DFT results

non-crystalline TiSi₂O₆, one NO molecule, at one cell's bottleneck, in a ring of 2 Ti, 4 Si and 6 O atoms, centred 1.88 Å from the nearest atom of the undisturbed glass, closest contact N to O 2.46 Å / r²SCAN+rVV10 (remark: a learned potential made the glass; the search can miss sites where the gas takes an electron or reacts) / length of the hop over the barrier 5.9 Å / largest net move of an atom of the glass in the hop over the barrier 0.4 Å / barrier of that single hop from its shallower side (at coarser settings) 0.28 eV / barrier of that single hop from its deeper side (at coarser settings) 1.03 eV
amorphous TiO2, one N2 molecule, at one cell's bottleneck, in a ring of 7 Ti and 7 O atoms, centred 1.51 Å from the nearest atom of the undisturbed glass, closest contact N to Ti 2.21 Å / r²SCAN+rVV10 (remark: a learned potential made the glass; bonds of the glass change; a lower path may be missing) / length of the hop over the barrier 3.5 Å / largest net move of an atom of the glass in the hop over the barrier 2.2 Å / barrier of that single hop from its shallower side (at coarser settings) 0.48 eV / barrier of that single hop from its deeper side (at coarser settings) 2.52 eV
non-crystalline GeS₂, one CO2 molecule, at one cell's bottleneck, in a ring of 10 Ge and 10 S atoms, centred 2.76 Å from the nearest atom of the undisturbed glass, closest contact O to S 2.96 Å / r²SCAN+rVV10 (remark: a learned potential made the glass) / length of the hop over the barrier 2.9 Å / largest net move of an atom of the glass in the hop over the barrier 0.4 Å / barrier of that single hop from its shallower side (at coarser settings) 0.16 eV / barrier of that single hop from its deeper side (at coarser settings) 0.21 eV
non-crystalline CaMgSi₂O₆, one N2 molecule, at one cell's bottleneck, in a ring of 1 Ca, 1 Mg, 4 Si and 6 O atoms, centred 1.71 Å from the nearest atom of the undisturbed glass, closest contact N to Ca 2.47 Å / r²SCAN+rVV10 (remark: a learned potential made the glass; bonds of the glass change) / length of the hop over the barrier 2.5 Å / largest net move of an atom of the glass in the hop over the barrier 1.6 Å / barrier of that single hop from its shallower side (at coarser settings) 0.45 eV / barrier of that single hop from its deeper side (at coarser settings) 0.50 eV
amorphous Na2Si2O5, one Ar atom, at one cell's bottleneck, in a ring of 4 Na, 3 Si and 7 O atoms, centred 0.98 Å from the nearest atom of the undisturbed glass, closest contact Ar to O 2.71 Å / r²SCAN+rVV10 (remark: a learned potential made the glass; bonds of the glass change) / length of the hop over the barrier 3.4 Å / largest net move of an atom of the glass in the hop over the barrier 1.8 Å / barrier of that single hop from its shallower side (at coarser settings) 0.24 eV / barrier of that single hop from its deeper side (at coarser settings) 0.46 eV